Computed values

Compound  Space group  Case  Theory  vF (Fermi-surface average) [×10⁵ m/s]
Cd2La3As6  C2/m, no. 12  r2SCAN structure, axes b < c < a  DFT (PBEsol)  11.5